DFT results

[r²SCAN+rVV10] bare Pt(111), surface Pt atom (bonded to 9 Pt, and to O of the adsorbate; level with the adsorbate-free surface's top heavy atom; one of 2 alike) beside the adsorbed product of the step OMe* → H2C=O* + H* (earlier: OMe is adsorbed alone), coverage 0.94 per nm² (remark: the program warned about the relaxation's electronic state; the product may have lower forms): smallest bonded Pt–Pt distance = 2.69 Å, d_max(Pt–Pt) = 2.91 Å, substrate–adsorbate bond distance d(Pt–O) = 2.18 Å